Calculated properties

At the rev-vdW-DF2 level, an ordered monolayer of the aminosilane C8H21NSi (O-H* + R-SiMe2(NMe2) → O-SiMe2R* + HNMe2, R = butyl) on hydroxylated α-Al2O3(0001), with 15.3 bridging OH per nm² (2.04 molecules per nm², 2 per cell) shows a number of gauche defects in the chains of 0 per cell, a mean number of adsorbate–substrate bonds of 1 per molecule and an average adsorbate–substrate bond length d(Si–O) of 1.67 angstrom.

According to r²SCAN-D4//ωB97X-D3(BJ), the gas-phase ion-pair formation e⁻ + Si(NH2)(NMe2)2 → Si(NMe2)2⁺ + NH2⁻ + e⁻ (remark: not checked against measurements) has a 0 K thermochemical threshold energy of 9.29 eV.

At the r²SCAN ΔSCF on r²SCAN+rVV10 geometries level, a C atom (bonded to 3 H, and to Si of the surface) of intact adsorbed InMe3 on clean β-Si3N4(0001) surface (surface coverage 0.67 nm⁻²) (remark: its lab check passed, but had no case like this; the surface is metastable, as it has a lower form; partly dissociated, with a bond stretched by over 18%; at best metastable, as a reacted form is lower) shows a C 1s binding energy (referenced to the vacuum level of the adsorbate-free surface, calibrated to one measured line) of 289.71 eV.

According to r²SCAN+rVV10, an O atom (in ClMoO2; bonded to Mo; one of 2 alike) of the adsorbed product of the step N-H* + MoO2Cl2 → N-MoO2Cl* + HCl on NH2/H-terminated Si(100)-(2×1) (one of each per dimer, all NH2 on the same side of the dimer row) (surface coverage 0.85 nm⁻²) (remark: the product may have lower forms) has an interatomic distance between bonded O and Mo atoms of 1.70 angstrom and a vertical distance above the highest heavy atom of the adsorbate-free surface of 0.0 angstrom.

At the r2SCAN level, a nitrogen interstitial complexed with a nitrogen interstitial in wurtzite GaN (charge +2, atom: Ga with 5 N at 1.85 to 2.39 Å and 2 Ga at 2.68 Å, 1.9 Å from the defect) shows a Ga Bader charge q (ground state) of 1.59 e and a change in Ga Bader charge relative to the perfect crystal of -0.02 e.

At the r²SCAN-D4//ωB97X-D3(BJ) level, the electron-induced heterolytic cleavage GeF(NH2)2 → Ge(NH2)2⁺ + F⁻ in the gas phase (remark: not checked against measurements) shows a 0 K thermochemical threshold energy of 8.65 eV.

According to RPBE, diffusion of Ag along the fcc Cu Σ5 (210)[001] symmetric tilt GB (remark: the same calculation in r2SCAN missed its lab check) has a [001] diffusion activation energy, migration plus any defect formation of 1.02 eV, a [1-20] diffusion activation energy, migration plus any defect formation of 1.02 eV, an activation energy in the easiest direction minus the bulk value of -0.54 eV and a lowest grain-boundary diffusion activation energy relative to bulk, including the segregation energy of -1.03 eV.

According to rev-vdW-DF2//r²SCAN+rVV10, the reaction Ru(EtCp)2 → C14H17Ru* + H* (by C-H scission; Ru(EtCp)2 = bis(ethylcyclopentadienyl)ruthenium) at a full inhibitor layer of 1,2,4-triazole (bound by triazole → C2H3N3*; 3.8 per nm²) on bare Ru(0001) (1.57 nm² cell) (remark: not checked against measurements; an unconfirmed saddle; the inhibitors move aside, over an unknown barrier) has a transition-state energy relative to the separated reactants of 0.42 eV, a reaction barrier from the adsorbed state of 1.13 eV and a ΔETS = ETS(with inhibitor) − ETS(without inhibitor), best site on each surface of 2.26 eV.